DFT results

PET-OMAD-S (machine-learned potential) run on Cs₃La₃TeS₅ [Cm, monoclinic] finished: bulk modulus B = 32 GPa